Simulation summary

Au₃Cd₅ [C2/c], point defect Zn_{Cd} (6-fold site), 1 in 20
functional: HSE
density of states within about 0.4 eV of the Fermi level: 0.186 states/eV per atom

vanadium [Fd3̄m], (001) face, 8.0 Å film
functional: vdW-DF
work function: 3.12 eV
observed: V (Im-3m): work function = 4.1 eV (W0 in W = W0 + alpha T, extrapolated to 0 K, thermionic emission)